the reaction Ti(cyclo[CCHCHCHCH])Cl3* → TiCl3* + cyclo[CCHCHCHCH]* on Si-terminated C54-TiSi2(111) was studied in rev-vdW-DF2 (remark: this method missed its lab check), where its activation energy from the adsorbed reactant equals 1.10 eV.

The point defect Fe_C in 4H-SiC (off-center Fe_C at the k site of the 4H polytype, +2 charge state with 2 unpaired electrons) was studied in PBEsol (remark: from a small supercell, whose images affect the defect strongly; rough, as it relaxed to another structure than r2SCAN's; that move may be an artifact of one k-point; sensitive to a small gap between the defect's levels), where its on-site spring constant k_min of iron in the most compliant direction equals 14.4 eV/Å², its middle eigenvalue of the on-site force-constant matrix of Fe equals 21.4 eV/Å² and its Fe self-force constant along the stiffest principal axis equals 21.7 eV/Å².

Within PBEsol, the point defect Co_W in W [Im3̄m] is found to have an on-site magnetic moment of the Co point defect, component along the net moment of the supercell of 1.42 μB.

the reaction WCl6(g) + 2 SiCl4(g) + 7 H2(g) → WSi2(s) + 14 HCl(g) was studied in ωB97M-V with measured sublimation enthalpies and rev-vdW-DF2's formation energy of the solid (remark: this method missed its lab check), where its Δ_rH(298 K) equals 4.64 eV.

Within HSE06 on r²SCAN+rVV10 geometries, 4-layer MoS₂ with AbA BcB CaC BcB stacking (site letters run upward through the stack, cations lowercase and anions uppercase) (remark: not checked against measurements) is found to have an E_VBM(Γ) − E_vac (top side) of -5.755 eV, a projected weight of the highest-energy valence band state on layer 1 from the bottom of 6 %, a projected weight of the highest-energy valence band state on layer 2 from the bottom of 35 %, a projected weight of the highest-energy valence band state on layer 3 from the bottom of 46 %, a projected weight of the highest-energy valence band state on layer 4 from the bottom of 12 % and an E_CBM(K) − E_vac (top side) of -4.262 eV.

A Ga atom (bonded to 4 O; 3.61 Å from the defect) at an O vacancy holding two H (charge 0; as two H on metals; the missing O was bonded to 1 In, 1 Ga and 1 Zn; nearest metals Zn at 2.1 Å, In at 2.1 Å, Zn at 2.7 Å, Ga at 3.0 Å and Ga at 3.1 Å) in melt-quenched amorphous InGaZnO₄ (quench rate 3 K/ps) was studied in r2SCAN (remark: not checked against measurements; a learned potential made the glass; with the core hole its sign may differ), where its Ga 1s XPS binding energy shift (initial-state approximation) referenced to the mean of all Ga sites in the defect-free film equals 0.38 eV and its change in the atom's initial-state Ga 1s binding energy on introducing the defect equals -0.14 eV.

Within RPBE//rev-vdW-DF2, CHC(C)CHCHC on the Si-terminated (111) surface of NiSi₂ (remark: the same calculation in rev-vdW-DF2 missed its lab check; the surface itself rearranges) is found to have a formation energy (reference species: CH₄(g), H₂(g)) of 10.70 eV.

Within r²SCAN+rVV10//rev-vdW-DF2, PF3 adsorbed on Ni-terminated δ-Ni2Si(100) (axes b < a < c) (remark: the same calculation in rev-vdW-DF2 missed its lab check on binding energies) is found to have a ΔG of adsorption at 200 °C and a pressure of 10 Pa, harmonic adsorbate model of -0.71 eV, a ΔG of adsorption at 300 °C and a pressure of 10 Pa, harmonic adsorbate model of -0.47 eV and a ΔG of adsorption at 400 °C and a pressure of 10 Pa, harmonic adsorbate model of -0.22 eV.

The initial uptake of HfCl4 after the inhibitor (dimethylamino)trimethylsilane (100 Pa; a layer with a one-molecule gap in each cell wherever it stays) on dimerized Si(100) (2×1) with one Si-Cl bond on every dimer atom vs. a-SiO₂ with [OH] = 4.1 nm⁻² (precursor supplied at 10 Pa) was studied in transition-state theory on r²SCAN+rVV10 (no better than guessing on published processes) (remark: this method missed its lab check on sticking probabilities; first steps on ideal surfaces, not a film's selectivity; one patch of a glass that a learned potential made; the limits are for a further step that takes 1 s or no time; the slab has a lower form; this approach missed its lab check on selectivity; uptake on Cl-terminated Si is rough; uptake on SiO2 may be too high), where its lower limit of log₁₀[r_uptake(Cl-terminated Si)/r_uptake(SiO₂)] at 150 °C equals -38.4, its lower limit of log₁₀[r_uptake(Cl-terminated Si)/r_uptake(SiO₂)] at 250 °C equals -33.3, its upper limit of the log10 uptake rate ratio, Cl-terminated Si vs. SiO₂, at 150 °C equals -28.4 and its upper limit of the log10 uptake rate ratio, Cl-terminated Si vs. SiO₂, at 250 °C equals -23.1.

Ag2 Ba1 Ge2 [I4/mmm] (after r2SCAN structural relaxation) was studied in HSE06 + Boltzmann transport with a constant relaxation time (remark: the same calculation in r2SCAN missed its lab check on Hall coefficients for a constant mean free path), where its ordinary R_H (B ∥ a, B → 0, 295 K) equals 0.256 ×10⁻¹⁰ m³/C, its weak-field ordinary Hall constant at 295 K for a c-axis field (positive if hole-like) equals -0.436 ×10⁻¹⁰ m³/C and its direction-averaged ordinary low-field Hall coefficient R_H at 295 K (negative for electrons) equals 0.025 ×10⁻¹⁰ m³/C.

A surface Ti atom (bonded to 5 N, and to C of the adsorbate; 0.1 Å below the adsorbate-free surface's top heavy atom) beside reacted SiMe3Cl (split into C3H9Si (on N and Ti) and Cl (on Ti)) on clean TiN(100) (at a coverage of 0.86/nm²) was studied in RPBE ΔSCF on r²SCAN+rVV10 geometries (remark: its lab check passed, but had no case like this; its calibration, in a metal, may not carry over; other products may be lower), where its binding energy of the Ti 2p3/2 photoemission line (zero at the Fermi level, calibrated using one measured line) equals 454.72 eV.

Methoxo(methyl)bis(methylcyclopentadienyl)hafnium adsorbed on a full inhibitor layer of ethanol (bound by EtOH → C2H5O* + ½ H2; 4.7 per nm²), less one molecule per cell, on clean copper (111) surface (A = 1.48 nm² per cell) was studied in rev-vdW-DF2//r²SCAN+rVV10 (remark: not checked against measurements; the inhibitors move aside, over an unknown barrier), where its E_ads of the molecule (negative = bound) equals -0.78 eV.